Compound & System & Theory & Remark & Result \\
\hline
Ga- and F-doped o-ZrO$_{2}$ (Pca2₁), Ga on 12.5% of cation sites and F on 6.25% of anion sites & σ = 0, Zr$_{28}$Ga$_{4}$O$_{60}$F$_{4}$ SQS (one configuration), monodomain, direction 1 = longest axis, direction 3 = +P defined from the fluorite structure & PBEsol & not checked against measurements; uncertain, as one strain is very soft & piezoelectric strain constant d$_{31}$ -5.0 pm/V; piezoelectric strain constant d$_{32}$ -5.1 pm/V; piezoelectric strain constant d$_{15}$ -3.2 pm/V; piezoelectric strain constant d$_{24}$ 12.7 pm/V \\
corundum (aluminium oxide) & C at an interstitial site ($\mathrm{C_{i}}$), total magnetic moment 1 μB for q = +1 and 0 μB for q = 0, metastable configuration at q = +1 & DD-r2SCAN & one charge is never the lowest (negative U); a lower electronic state was found; such values missed their lab check & vertical emission energy for radiative capture of an electron by the defect in charge state +1 3.75 eV; vertical electron photoionization energy of the defect in charge state 0 6.90 eV; vertical emission energy for recombination of a valence band hole with the defect in charge state 0 3.25 eV; vertical absorption energy for exciting a valence band electron to the defect at charge +1 6.40 eV \\